DFT results

Compound	System	Functional	Remark	Result
WF3_ads → WF2_ads + F_ads on silicon-terminated tetragonal WSi2(112)	-	harmonic transition-state theory on r²SCAN+rVV10//rev-vdW-DF2	the same calculation in rev-vdW-DF2 missed its lab check on barriers; further bonds break past the saddle	log10 of the forward rate coefficient in s⁻¹ at 200 °C 12.1; log10 of the forward rate coefficient in s⁻¹ at 300 °C 12.2; log10 of the forward rate coefficient in s⁻¹ at 400 °C 12.3; log10 of the reverse rate coefficient in s⁻¹ per surface site at 300 °C, for unit coverages of the reacting species -0.7
the reaction CH3CNCH* → CH3CNC* + H* on Ni-terminated δ-Ni2Si(100) (axes b < a < c)	-	harmonic transition-state theory on rev-vdW-DF2	this method missed its lab check on barriers	log10 of the forward rate coefficient in s⁻¹ at 200 °C 7.8; log10 of the forward rate coefficient in s⁻¹ at 300 °C 8.6; log10 of the forward rate coefficient in s⁻¹ at 400 °C 9.3; log10 of the reverse rate coefficient in s⁻¹ per surface site at 300 °C, for unit coverages of the reacting species 10.0
PH* → H* + P* on Ru(0001)	-	harmonic transition-state theory on optB88-vdW//rev-vdW-DF2	the same calculation in rev-vdW-DF2 missed its lab check on barriers	log10 of the forward rate coefficient in s⁻¹ at 200 °C 12.4; log10 of the forward rate coefficient in s⁻¹ at 300 °C 12.6; log10 of the forward rate coefficient in s⁻¹ at 400 °C 12.7; log10 of the reverse rate coefficient in s⁻¹ per surface site at 300 °C, for unit coverages of the reacting species 7.4
bond scission of adsorbed Al(CH3)F2 that gives AlF2* and CH3* on the Al-terminated (110) surface of Al3Ta	-	harmonic transition-state theory on optB88-vdW//rev-vdW-DF2	the same calculation in rev-vdW-DF2 missed its lab check on barriers	log10 of the forward rate coefficient in s⁻¹ at 200 °C 2.2; log10 of the forward rate coefficient in s⁻¹ at 300 °C 4.0; log10 of the forward rate coefficient in s⁻¹ at 400 °C 5.3; log10 of the reverse rate coefficient in s⁻¹ per surface site at 300 °C, for unit coverages of the reacting species 10.8; base-10 logarithm of the reactive sticking coefficient at 300 °C 0.0
Al(CH3)3* → Al(CH3)2* + CH3* on Mo(110) precovered with 7.1 F atoms/nm²	1.12 nm² cell	harmonic transition-state theory on optB88-vdW//rev-vdW-DF2	the same calculation in rev-vdW-DF2 missed its lab check on clean surfaces' barriers; the layer rearranges into a higher form than its reference, and a lower one may exist; no saddle, as the path falls straight to the products; may be too fast, as any rise to the separated fragments isn't counted	log10 of the forward rate coefficient in s⁻¹ at 200 °C 12.4; log10 of the forward rate coefficient in s⁻¹ at 300 °C 12.6; log10 of the forward rate coefficient in s⁻¹ at 400 °C 12.7; base-10 logarithm of the reaction probability per incident gas molecule at 300 °C, if not blocked by the layer 0.0
elementary step cyclo[C(CHCH)CCHCHCH]* → cyclo[C(CCH)CCHCHCH]* + H* on the Rh(211) surface	-	harmonic transition-state theory on rev-vdW-DF2	this method missed its lab check on barriers	log10 of the forward rate coefficient in s⁻¹ at 200 °C 9.3; log10 of the forward rate coefficient in s⁻¹ at 300 °C 10.0; log10 of the forward rate coefficient in s⁻¹ at 400 °C 10.5; log10 of the reverse rate coefficient in s⁻¹ per surface site at 300 °C, for unit coverages of the reacting species 7.0
the reaction C2H6* → C2H5* + H* on N/Ti-terminated TiN(100)	-	harmonic transition-state theory on r²SCAN+rVV10//rev-vdW-DF2	the same calculation in rev-vdW-DF2 missed its lab check on barriers	log10 of the forward rate coefficient in s⁻¹ at 200 °C -2.5; log10 of the forward rate coefficient in s⁻¹ at 300 °C -0.1; log10 of the forward rate coefficient in s⁻¹ at 400 °C 1.6; log10 of the reverse rate coefficient in s⁻¹ per surface site at 300 °C, for unit coverages of the reacting species 6.8; base-10 logarithm of the reactive sticking coefficient at 300 °C -11.8
CHCCHCHC* dissociation into CCHCHC* and CH* on Co(0001)	-	harmonic transition-state theory on r²SCAN+rVV10//rev-vdW-DF2	the same calculation in rev-vdW-DF2 missed its lab check on barriers; its magnetic state may differ from rev-vdW-DF2's	log10 of the forward rate coefficient in s⁻¹ at 200 °C -1.3; log10 of the forward rate coefficient in s⁻¹ at 300 °C 1.2; log10 of the forward rate coefficient in s⁻¹ at 400 °C 3.0; log10 of the reverse rate coefficient in s⁻¹ per surface site at 300 °C, for unit coverages of the reacting species 8.9
CH3CH(CH3)NH2* dissociation to CH3CH(CH3)NH* + H* on the NiAl(110) surface exposing both Al and Ni	-	harmonic transition-state theory on rev-vdW-DF2	this method missed its lab check on barriers	log10 of the forward rate coefficient in s⁻¹ at 200 °C 3.9; log10 of the forward rate coefficient in s⁻¹ at 300 °C 5.5; log10 of the forward rate coefficient in s⁻¹ at 400 °C 6.6; log10 of the reverse rate coefficient in s⁻¹ per surface site at 300 °C, for unit coverages of the reacting species 5.7; base-10 logarithm of the reactive sticking coefficient at 300 °C -2.0
elementary step CoH(PF3)4* → CoH(PF3)3* + PF3* on CoSi(100) with mixed Co/Si termination	-	harmonic transition-state theory on RPBE//rev-vdW-DF2	only an estimate, as no saddle converged; the reactant is unbound in this method, so this means little	log10 of the forward rate coefficient in s⁻¹ at 200 °C 0.5; log10 of the forward rate coefficient in s⁻¹ at 300 °C 2.4; log10 of the forward rate coefficient in s⁻¹ at 400 °C 3.7
the reaction AlH2(N(CH3)2)* → AlH(N(CH3)2)* + H* on W(110)	-	harmonic transition-state theory on optB88-vdW//rev-vdW-DF2	the same calculation in rev-vdW-DF2 missed its lab check on barriers	log10 of the forward rate coefficient in s⁻¹ at 200 °C 12.5; log10 of the forward rate coefficient in s⁻¹ at 300 °C 12.6; log10 of the forward rate coefficient in s⁻¹ at 400 °C 12.7; log10 of the reverse rate coefficient in s⁻¹ per surface site at 300 °C, for unit coverages of the reacting species 10.9; base-10 logarithm of the reactive sticking coefficient at 300 °C 0.0
adsorbed TaBr2 + adsorbed H → adsorbed TaBr + adsorbed HBr on Si-terminated TaSi2(10-12)	-	harmonic transition-state theory on r²SCAN+rVV10//rev-vdW-DF2	the same calculation in rev-vdW-DF2 missed its lab check on barriers	log10 of the forward rate coefficient in s⁻¹ per surface site at 200 °C, for unit coverages of the reactants -4.1; log10 of the forward rate coefficient in s⁻¹ per surface site at 300 °C, for unit coverages of the reactants -1.1; log10 of the forward rate coefficient in s⁻¹ per surface site at 400 °C, for unit coverages of the reactants 1.0; log10 of the reverse rate coefficient in s⁻¹ per surface site at 300 °C, for unit coverages of the reacting species 11.6
Ti(N(CH3)2)3 → Ti(N(CH3)2)2 + N(CH3)2 (all species adsorbed, Al3Ti(110), Al termination)	-	harmonic transition-state theory on rev-vdW-DF2	this method missed its lab check on barriers; the program warned about an electronic state	log10 of the forward rate coefficient in s⁻¹ at 200 °C 1.9; log10 of the forward rate coefficient in s⁻¹ at 300 °C 3.7; log10 of the forward rate coefficient in s⁻¹ at 400 °C 5.0; log10 of the reverse rate coefficient in s⁻¹ per surface site at 300 °C, for unit coverages of the reacting species 1.9
SiClN(CH3)2* ⟶ SiN(CH3)2* + Cl* at the Si-terminated (011) facet of RhSi (MnP structure type, lattice constants b < a < c)	-	harmonic transition-state theory on optB88-vdW//rev-vdW-DF2	the same calculation in rev-vdW-DF2 missed its lab check on barriers; no saddle, as the path falls straight to the products	log10 of the forward rate coefficient in s⁻¹ at 200 °C 9.5; log10 of the forward rate coefficient in s⁻¹ at 300 °C 10.3; log10 of the forward rate coefficient in s⁻¹ at 400 °C 10.8; log10 of the reverse rate coefficient in s⁻¹ per surface site at 300 °C, for unit coverages of the reacting species 12.1
reaction Ti(N(CH3)2)4* → Ti(CH3NCH2)(N(CH3)2)3* + H* on Si-terminated C54-TiSi2(111) precovered with 17.6 Ti per nm²	1.82 nm² cell	harmonic transition-state theory on rev-vdW-DF2	this method missed its lab check on clean surfaces' barriers; the program warned about an electronic state; the barrier may be too high, as the path starts above the reactants' lowest state; may be too fast, as any rise to the separated fragments isn't counted	log10 of the forward rate coefficient in s⁻¹ at 200 °C 9.2; log10 of the forward rate coefficient in s⁻¹ at 300 °C 9.7; log10 of the forward rate coefficient in s⁻¹ at 400 °C 10.1
reaction MoCl5* + Si* → MoCl4* + SiCl* on Si-terminated hexagonal MoSi2(10-11)	-	harmonic transition-state theory on rev-vdW-DF2	this method missed its lab check on barriers; the surface itself rearranges	log10 of the forward rate coefficient in s⁻¹ per surface site at 200 °C, for unit coverages of the reactants 1.3; log10 of the forward rate coefficient in s⁻¹ per surface site at 300 °C, for unit coverages of the reactants 3.4; log10 of the forward rate coefficient in s⁻¹ per surface site at 400 °C, for unit coverages of the reactants 4.8; log10 of the reverse rate coefficient in s⁻¹ per surface site at 300 °C, for unit coverages of the reacting species -1.4
bond scission in adsorbed CHCCHC to give 2 CHC* on Cu(111)	-	harmonic transition-state theory on rev-vdW-DF2	this method missed its lab check on barriers	log10 of the forward rate coefficient in s⁻¹ at 200 °C 3.3; log10 of the forward rate coefficient in s⁻¹ at 300 °C 5.2; log10 of the forward rate coefficient in s⁻¹ at 400 °C 6.5; log10 of the reverse rate coefficient in s⁻¹ per surface site at 300 °C, for unit coverages of the reacting species 6.5
surface reaction IrF6_ads → IrF5_ads + F_ads on single-crystal Ir(111)	-	harmonic transition-state theory on rev-vdW-DF2	this method missed its lab check on barriers	log10 of the forward rate coefficient in s⁻¹ at 200 °C 10.6; log10 of the forward rate coefficient in s⁻¹ at 300 °C 10.9; log10 of the forward rate coefficient in s⁻¹ at 400 °C 11.2; log10 of the reverse rate coefficient in s⁻¹ per surface site at 300 °C, for unit coverages of the reacting species 4.1; base-10 logarithm of the reactive sticking coefficient at 300 °C 0.0
reaction Al(CH3CH(CH2)CH3)3Cl* + Ti(N(CH3)2)2Cl* → Ti(CH3CH(CH2)CH3)(N(CH3)2)2Cl* + Al(CH3CH(CH2)CH3)2Cl* on Al-terminated γ-TiAl(110)	-	harmonic transition-state theory on optB88-vdW//rev-vdW-DF2	the same calculation in rev-vdW-DF2 missed its lab check on barriers; a lower minimum lies just before the saddle	log10 of the forward rate coefficient in s⁻¹ per surface site at 200 °C, for unit coverages of the reactants -5.0; log10 of the forward rate coefficient in s⁻¹ per surface site at 300 °C, for unit coverages of the reactants -2.1; log10 of the forward rate coefficient in s⁻¹ per surface site at 400 °C, for unit coverages of the reactants 0.0
splitting of chemisorbed CH3NCH into adsorbed CH3NC and a hydrogen adatom on Al-terminated RuAl(100)	-	harmonic transition-state theory on r²SCAN+rVV10//rev-vdW-DF2	the same calculation in rev-vdW-DF2 missed its lab check on barriers	log10 of the forward rate coefficient in s⁻¹ at 200 °C 3.1; log10 of the forward rate coefficient in s⁻¹ at 300 °C 4.8; log10 of the forward rate coefficient in s⁻¹ at 400 °C 6.0; log10 of the reverse rate coefficient in s⁻¹ per surface site at 300 °C, for unit coverages of the reacting species 12.4
the reaction Mo(cyclo[CCHCHCHCHCH])(C6H6)* → Mo(C6H6)* + cyclo[CCHCHCHCHCH]* on Si-terminated Mo3Si(110)	-	harmonic transition-state theory on r²SCAN+rVV10//rev-vdW-DF2	the same calculation in rev-vdW-DF2 missed its lab check on barriers	log10 of the forward rate coefficient in s⁻¹ at 200 °C 8.8; log10 of the forward rate coefficient in s⁻¹ at 300 °C 9.5; log10 of the forward rate coefficient in s⁻¹ at 400 °C 10.0; log10 of the reverse rate coefficient in s⁻¹ per surface site at 300 °C, for unit coverages of the reacting species 3.7
SiF2CH3* dissociation to SiFCH3* + F* on the NiSi(111) surface exposing both Ni and Si	-	harmonic transition-state theory on rev-vdW-DF2	this method missed its lab check on barriers	log10 of the forward rate coefficient in s⁻¹ at 200 °C 6.1; log10 of the forward rate coefficient in s⁻¹ at 300 °C 7.2; log10 of the forward rate coefficient in s⁻¹ at 400 °C 7.9; log10 of the reverse rate coefficient in s⁻¹ per surface site at 300 °C, for unit coverages of the reacting species 4.6
reaction Cu(acac)2* → Cu(CH3C(O)CHC(CH2)O)(acac)* + H* on Al-terminated θ-CuAl2(001) precovered with 2.7 CH3CH(CH2)CH3 per nm²	1.83 nm² cell, acac: acetylacetonate	harmonic transition-state theory on r²SCAN+rVV10//rev-vdW-DF2	the same calculation in rev-vdW-DF2 missed its lab check on clean surfaces' barriers; the surface itself rearranges; it may split as it lands; the search may have missed a lower arrangement of the layer; may be too fast, as any rise to the separated fragments isn't counted	log10 of the forward rate coefficient in s⁻¹ at 200 °C 3.3; log10 of the forward rate coefficient in s⁻¹ at 300 °C 4.8; log10 of the forward rate coefficient in s⁻¹ at 400 °C 5.9
splitting of chemisorbed SiCl2I2 into adsorbed SiClI2 and a chlorine adatom on Si-terminated CoSi2(111)	-	harmonic transition-state theory on rev-vdW-DF2	this method missed its lab check on barriers	log10 of the forward rate coefficient in s⁻¹ at 200 °C 3.8; log10 of the forward rate coefficient in s⁻¹ at 300 °C 5.5; log10 of the forward rate coefficient in s⁻¹ at 400 °C 6.7; log10 of the reverse rate coefficient in s⁻¹ per surface site at 300 °C, for unit coverages of the reacting species -3.0; base-10 logarithm of the reactive sticking coefficient at 300 °C -7.2